Calculated properties

DFT-r2SCAN run on Zr4BTe4 (C2/m, monoclinic) finished: plasma energy = 2.10 eV, Fermi-surface rms average of vF = 3.86 ×10⁵ m/s, ρλ = 45.2 ×10⁻¹⁶ Ω m², lowest Drude plasma frequency = 0.85 eV, largest principal plasma frequency = 3.40 eV, ρλ product along the best axis = 17.7 ×10⁻¹⁶ Ω m²
r²SCAN+U run on InCeCs2Cl6 (Pmmn, orthorhombic) finished: centroid of the occupied In 5s PDOS (E_VBM = 0) = -2.50 eV, number of electrons in occupied 5p states per In atom = 0.7, number of electrons in occupied 3p states per Cl atom = 5.5, centroid of the occupied Cl 3p PDOS (E_VBM = 0) = -3.10 eV